compound & space group & functional & result \\
\hline
TiTaC2 & R-3m & DFT (PBEsol) & mean density of states in a window of roughly ±0.2 eV centred on E_F 0.293 states/eV per atom; average Fermi velocity 6.799 10⁵ m/s; Hill shear modulus 222.0 GPa; Hill-averaged Young's modulus 534.9 GPa; stiffness matrix element C11 594.6 GPa; stiffness matrix element C12 146.6 GPa \\
Li2AgGe & F-43m & MS2 & calculated energy gap 0.00 eV \\
infinite-layer CaCuO2 & - & PBE+D3 & mean atomic volume 11.7 A^3/atom \\
TiTaCN & P4/mmm & r2SCAN meta-GGA & mean atomic volume 10.3 A^3/atom \\